First-principles data

Task: estimate the DFT (LDA) result for a (110) slab of GeSiO4 [I4_1md] (8.6 Å film) (remark: doubtful: it includes the strain energy of another functional's geometry).
Answer: E_surf 1.45 J m-2

Q: What does DFT-PBEsol give for the (010) surface of WP2 [Cmc21] (16.7 Å film)?
A: The E_surf is 1.71 J m-2.

Task: estimate the PBEsol+D3(BJ) result for the (110) surface of SrCaPBr [P4/mmm] (12.3 Å film) (remark: doubtful: it includes the strain energy of another functional's geometry).
Answer: E_surf 0.58 J m-2

Q: What does SCAN give for a (0001) slab of Na3As-type Na3Sb (4.8 Å film) (remark: doubtful: it includes the strain energy of another functional's geometry)?
A: The E_surf is 0.31 J m-2.

Task: estimate the DFT (LDA) result for a (110) slab of galena (PbS) [Fm-3m] (6.3 Å film) (remark: doubtful: it includes the strain energy of another functional's geometry).
Answer: E_surf 0.75 J m-2

Q: What does RPBE give for a (10-10) slab of AlIn2Ga3As6 [P31m] (6.1 Å film) (remark: doubtful: it includes the strain energy of another functional's geometry)?
A: The E_surf is 0.38 J m-2.

Q: What does DFT-PBEsol give for a (010) slab of In2GaSb2Bi [Imm2] (9.2 Å film)?
A: The E_surf is 0.44 J m-2.

Q: What does EAM (force field) give for the (110) surface of Co2Cu [I4/mmm] (7.2 Å film)?
A: The E_surf is 1.90 J m-2.

Q: What does SevenNet-0 (machine-learned potential) give for a (110) slab of cubic K2SiF6 (11.7 Å film)?
A: The E_surf is 0.18 J m-2.

Task: estimate the SCAN result for a (110) slab of zinc-blende BP (9.6 Å film) (remark: doubtful: it includes the strain energy of another functional's geometry).
Answer: E_surf 2.14 J m-2

Q: What does DFT-PBEsol give for the (110) surface of Pb5Se3Te2 [C2/m] (8.3 Å film)?
A: The E_surf is 0.42 J m-2.

Q: What does DFT-PBE give for a (001) slab of TiRuSi [Pnma] (3.6 Å film)?
A: The E_surf is 2.25 J m-2.